Na2PbCdS4 (I-4) by r²SCAN => total magnetic moment per atom 0.0 μ_B/atom
Al3CrO6 (P-1) by r²SCAN+U => formation enthalpy -3.1 eV per atom